DFT results

DFT-HSE06 predicts that Cu$_{2}$Y$_{2}$Li in P4/mbm, tetragonal (under an applied pressure of 8 GPa) has a calculated band gap of 0.00 eV. DFT-HSE06 predicts that BiCs$_{4}$PO$_{5}$ in Cm, monoclinic has a calculated band gap of 2.70 eV. HSE06+D3(BJ) gives gold(III) chloride (AuCl$_{3}$) in P2$_{1}$/c, monoclinic ([001], [010] shear strain component = +3%) a calculated band gap of 2.37 eV. r²SCANh gives InScLa$_{2}$O$_{6}$ in P2$_{1}$/c, monoclinic a calculated band gap of 5.19 eV.